With DFT-r2SCAN, we obtain for Li2TiN2 (space group P-3m1, trigonal) ([1-100] axis strained uniaxially by -1.2%) a cell parameter a of 3.039 Å, a length of lattice vector c of 5.389 Å, a crystal density of 3.434 g/cc, a mean nearest-neighbour distance of 1.975 Å, a shortest center-to-vertex distance in the Ti coordination polyhedron of 2.086 Å and a maximum first-shell Ti–neighbour separation r_max of 2.105 Å. Calculations on Co2GaGe (space group Fm-3m) (+4.5% biaxial strain in the (001) plane, other dimensions held) with DFT-PBEsol yield a magnetic moment of 0.31 μ_B/atom. Calculations on ordered Zr0.5Ti0.5Se2 (space group P2/m, monoclinic) (+3% biaxial strain parallel to (100)) with HSE06+D3(BJ) (remark: doubtful) yield a calculated bandgap of 0.25 eV. Calculations on Ti2NbAl3 (space group Cmmm, orthorhombic) with PET-OMAD-S (machine-learned potential) yield an atomic volume of 16.0 Å³/atom.